Calculated properties

silicon nitride wet-etch step in which water, aided by HF, cleaves the Si-N bond of the model cluster Si(NH2)2F-NHSiH3 in aqueous solution, 3 further explicit waters, etchant at 1 mol/L, associative path
functional: ωB97M-V/SMD//B3LYP-D4
remark: this method missed its lab check
electronic energy of the reactant complex relative to the isolated reactants: -50.6 kJ mol⁻¹
electronic energy of transition state 1 (silicon–oxygen bond formation) referenced to the infinitely separated reactants: -44.6 kJ mol⁻¹
electronic energy of adduct IM1 with respect to the separated reactants: -81.6 kJ mol⁻¹
ΔE(TS2, 3 H transfers) relative to separated reactants: -50.6 kJ mol⁻¹
ΔE_elec of INT2 (adduct) vs. separated reactants: -97.2 kJ mol⁻¹
ΔE(TS3) vs. separated reactants (2 H transfers): -84.2 kJ mol⁻¹

gas-phase reaction NbPhF4 → NbF4 + Ph
functional: CCSD(T)//PBE0-D3(BJ)
remark: not checked against measurements
bond strength as the dissociation enthalpy at T = 298 K: 282.2 kJ mol⁻¹

reaction TiCl4* + Si* → TiCl3* + SiCl* on Si-terminated C54-TiSi2(111) precovered with 8.8 Si per nm², 1.36 nm² cell
functional: harmonic transition-state theory on RPBE//rev-vdW-DF2
remark: the barrier may be too low, as DFT didn't follow the whole path; DFT didn't follow the whole path; may be too fast, as any rise to the separated fragments isn't counted
log10 of the forward rate constant in site⁻¹ s⁻¹ at 200 °C and unit coverages: 7.5
log10 of the forward rate constant in site⁻¹ s⁻¹ at 300 °C and unit coverages: 8.3
log10 of the forward rate constant in site⁻¹ s⁻¹ at 400 °C and unit coverages: 8.9

L12 LaSn3 [Pm-3m, #221]
functional: RPBE
remark: not checked against measurements; the lattice has imaginary phonons at 295 K in one or more functionals
G/A (ballistic) across (001): 0.760 ×10¹⁵ S/m²
G/A (ballistic) across (110): 0.743 ×10¹⁵ S/m²
G/A (ballistic) across (111): 0.739 ×10¹⁵ S/m²
direction-averaged specific Sharvin conductance: 0.752 ×10¹⁵ S/m²

gas-phase ion-pair formation e⁻ + GeMe3(OMe) → GeMe3⁺ + OCH3⁻ + e⁻
functional: PBE0-D3(BJ)//ωB97X-D3(BJ)
remark: not checked against measurements
thermochemical threshold at 0 K: 8.68 eV

cubic AlAs, O incorporated on the As sublattice, charge -1, O relaxed off the site, no free-carrier scattering, 1e20 defects/cm³
functional: HSE06 (partly with r²SCAN force constants) + T-matrix and Boltzmann transport
remark: the same calculation in r2SCAN missed its lab check on dopants that give free carriers; the defect's scattering is probably a little low
phonon thermal conductivity at 300 K with defect-induced force-constant changes but no mass difference: 28.1 W m⁻¹ K⁻¹

periodic (111) heterostructure of alternating SrTiO3 and CaTiO3 perovskite layers, 2 and 2 cation planes in turn, stress-free, space group P1, pseudocubic axes a ≤ b ≤ c
functional: r²SCAN+rVV10
remark: this method missed its lab check; functionals disagree on whether it's polar; the cell is polar, so this may be a frozen ferroelectric's response; omits the quantum motion that keeps real SrTiO3 non-polar
soft TO mode frequency for E ∥ a: 30 1/cm
frequency of the soft mode polarized along b: 30 1/cm
ω_soft (E ∥ c): 30 1/cm
fraction of the a-axis ionic permittivity due to the soft mode: 0.15
fractional soft-mode contribution to ε_ion along b: 0.72
proportion of the ionic dielectric response along c arising from the soft phonon: 0.81

perovskite SrTiO3 with 1 Sr replaced by Ba in a supercell of 4 formula units, stress-free, space group Pm, pseudocubic axes a ≤ b ≤ c
functional: PBEsol
remark: not checked against measurements; a lower form of the perovskite cell exists; the cell is polar, so this may be a frozen ferroelectric's response; omits the quantum motion that keeps real SrTiO3 non-polar; includes local shifts around the defects
ionic contribution to the polarization based on formal charges: 16.3 μC/cm2